Calculated properties

compound & symmetry & case & theory & remark & result \\
\hline
Hf2Ti5IrSi8 & Pm & - & DFT (PBEsol) & without LO-TO splitting & highest phonon wavenumber at q = 0 (without LO–TO splitting) 454 cm^-1 \\
InGaAlP$_3$ & #44 & +2% (001) biaxial strain, out-of-plane dimension fixed & DFT (PBE) & doubtful & static dielectric constant κ 13.4 \\
HfOSe & #216 & - & DFT (PBEsol) & - & formation enthalpy -1.49 eV per atom \\
WMo3N2 & C2/m & -1% biaxial strain in the (010) plane & DFT (r2SCAN) & - & near-Fermi-level density of states (DOS, window half-width ≈ 0.4 eV) 0.541 states/eV per atom; E$_{strained}$ − E$_{unstrained}$ 4.727 meV atom⁻¹; mean in-plane stress σ$_∥$ (positive = tensile) -6.021 GPa \\
ordered Sn$_{0.25}$Ge$_{0.5625}$Si$_{0.1875}$ & #156 & - & DFT-LDA & - & volume per atom 24.0 Å3/atom \\
Sr$_2$TiNbO$_6$ & #123 & (001)-plane biaxial strain: -3% & DFT (PBEsol) & - & minimum optical phonon frequency ω$_{min}$ at the Γ point (imaginary modes negative) -155.3 cm^-1 \\
ordered In$_{0.5}$Ga$_{0.5}$Se$_{0.5}$Te$_{0.5}$ & #160 & (0001)-plane biaxial strain: -2% & PBE+D3(BJ) & - & volume per atom 28.9 Å3/atom \\
Zr$_3$Mn$_8$Al & #8 & - & DFT (PBE) & - & volume per atom 13.9 Å3/atom \\